Simulation summary

According to hybrid DFT (HSE06), Ca2HfTiO6 in P21/c has a theoretical Eg (direct) of 3.84 eV and a theoretical band gap including spin-orbit coupling of 3.81 eV. According to hybrid DFT (HSE06), orthorhombic RaSrWO₅ in Pnma has a theoretical Eg (direct) of 4.25 eV. According to hybrid DFT (HSE06), cubic Lu₃BiS₆ in Ia3̄ has a theoretical Eg (direct) of 2.64 eV and a theoretical band gap including spin-orbit coupling of 1.82 eV. At the hybrid DFT (HSE06) level, tetragonal SrPbS₂ in I4₁/amd shows a theoretical Eg (direct) of 2.22 eV. According to hybrid DFT (HSE06), K4MgCl6 in R-3c has a theoretical Eg (direct) of 6.53 eV. According to hybrid DFT (HSE06), monoclinic vanadium(II) sulfide in P2/c has a theoretical Eg (direct) of 2.52 eV. According to hybrid DFT (HSE06), monoclinic BaSr₃In₂O₆Cl₂ in P2₁ has a theoretical Eg (direct) of 3.70 eV and a theoretical band gap including spin-orbit coupling of 3.70 eV. According to hybrid DFT (HSE06), monoclinic Mg₂CdBe₂Te₅ in P2₁ has a theoretical Eg (direct) of 3.16 eV and a theoretical band gap including spin-orbit coupling of 2.84 eV. At the hybrid DFT (HSE06) level, orthorhombic Cs₃Li₂GeAsP₂ in C222 shows a theoretical Eg (direct) of 1.21 eV and a theoretical band gap including spin-orbit coupling of 1.13 eV. According to hybrid DFT (HSE06), CsMgAlTe3 in C2/c has a theoretical Eg (direct) of 2.93 eV and a theoretical band gap including spin-orbit coupling of 2.66 eV. At the hybrid DFT (HSE06) level, monoclinic ordered CaTe₀.₂₅S₀.₇₅ in P2₁/m shows a theoretical Eg (direct) of 2.22 eV and a theoretical band gap including spin-orbit coupling of 2.12 eV. At the hybrid DFT (HSE06) level, tetragonal CrO(PO₄) in P4/n shows a theoretical Eg (direct) of 3.52 eV.